{"formula": "WAl2As4", "sg": "P63/mmc", "xc": "r²SCAN+rVV10", "formation energy [eV per atom]": -0.13}